clean Al(111) surface, surface Al atom (bonded to 9 Al, and to C of the adsorbate; level with the adsorbate-free surface's top heavy atom) beside the adsorbed product of the step Ni(CO)4 → Ni(CO)3* + CO*, coverage 0.91 per nm² | r2SCAN ΔSCF on r2SCAN+rVV10 geometries (remark: its lab check passed, but had no case like this; the product may have lower forms) | core-level Al 2p3/2 binding energy (from the Fermi level, calibrated to one measured line): 72.88 eV | core-level Al 2p3/2 binding-energy shift (relative to the substrate's own line): 0.23 eV | initial-state part of the Al 2p3/2 shift (relative to the substrate's own line): 0.12 eV | final-state (screening) part of the Al 2p3/2 shift (relative to the substrate's own line): 0.11 eV
TiN(111) with NH adsorbed at 100% of the lattice positions that the next N atoms would occupy, Al atom (in AlCl2; bonded to 2 Cl, and to 2 N of the surface) of the adsorbed product of the step N-H* + AlCl3 → N-AlCl2* + HCl, coverage 1.08 per nm² | PBEsol ΔSCF on r2SCAN+rVV10 geometries (remark: its lab check passed, but had no case like this; an idealized termination; its calibration, in a metal, may not carry over; the product may have lower forms) | core-level Al 2p3/2 binding energy (from the Fermi level, calibrated to one measured line): 74.04 eV
pristine AlN (10-10) facet, surface Al atom (bonded to 3 N, and to O of the adsorbate; level with the adsorbate-free surface's top heavy atom; Al-N 1.78 to 1.92 Å, Al-adsorbate O 1.82 Å) beside intact adsorbed W(CO)6, coverage 1.08 per nm² | r2SCAN ΔSCF on r2SCAN+rVV10 geometries (remark: its lab check passed, but had no case like this; its calibration, in a metal, may not carry over; at best metastable, as a reacted form is lower; a bond of the surface opens) | core-level Al 2p3/2 binding energy (from the vacuum level of the adsorbate-free surface, calibrated to one measured line): 77.59 eV
bare amorphous Al2O3, surface Al atom (bonded to 3 O, and to C of the adsorbate; level with the adsorbate-free surface's top heavy atom) beside reacted SiMe3(NMe2) (split into C4H12NSi (on Al and O) and CH3 (on Al)), coverage 0.90 per nm² | r2SCAN ΔSCF on r2SCAN+rVV10 geometries (remark: its lab check passed, but had no case like this; one small patch, and a learned potential made the glass; its calibration, in a metal, may not carry over; other products may be lower) | core-level Al 2p3/2 binding energy (from the vacuum level of the adsorbate-free surface, calibrated to one measured line): 78.97 eV
clean Cu(111) surface, Al atom (in CH3Al; bonded to C, and to 3 Cu of the surface) of the adsorbed product of the step AlMe2* → AlMe* + Me* (earlier: AlMe3 monomer dissociates at its bond to Me), coverage 1.14 per nm² | PBEsol ΔSCF on r2SCAN+rVV10 geometries (remark: its lab check passed, but had no case like this; its calibration, in a metal, may not carry over; the product may have lower forms) | core-level Al 2p3/2 binding energy (from the Fermi level, calibrated to one measured line): 72.79 eV
OH-terminated amorphous Ta2O5 (4.7 OH nm⁻²), Al atom (in CH3Al; bonded to C, and to 3 O of the surface) of the adsorbed product of the step O-H* + O-AlMe2* → (O)2AlMe* + CH4 (earlier: AlMe3 monomer binds at O-H and loses Me as CH4), coverage 0.79 per nm² | HSE06 ΔSCF on r2SCAN+rVV10 geometries (remark: its lab check passed, but had no case like this; one small patch, and a learned potential made the glass; the surface is metastable, as it has a lower form; its calibration, in a metal, may not carry over; the product may have lower forms) | core-level Al 2p3/2 binding energy (from the vacuum level of the adsorbate-free surface, calibrated to one measured line): 78.48 eV
Si-terminated bare CoSi2(111) surface (outermost trilayer Si-Co-Si), Al atom (bonded to C and 2 Cl, and to Co of the surface) of intact adsorbed AlMeCl2, coverage 0.91 per nm² | RPBE ΔSCF on r2SCAN+rVV10 geometries (remark: its lab check passed, but had no case like this; its calibration, in a metal, may not carry over; at best metastable, as a reacted form is lower) | core-level Al 2p3/2 binding energy (from the Fermi level, calibrated to one measured line): 73.48 eV
dried amorphous SiO2, with strained, exposed Si and 1.4 free OH per nm², Al atom (in C2H6Al; bonded to 2 C, and to 2 O of the surface) of the adsorbed product of the step O-H* + AlMe3 → O-AlMe2* + CH4, coverage 0.69 per nm² | PBEsol ΔSCF on r2SCAN+rVV10 geometries (remark: its lab check passed, but had no case like this; one small patch, and a learned potential made the glass; the surface is metastable, as it has a lower form; its calibration, in a metal, may not carry over; the product may have lower forms) | core-level Al 2p3/2 binding energy (from the vacuum level of the adsorbate-free surface, calibrated to one measured line): 78.93 eV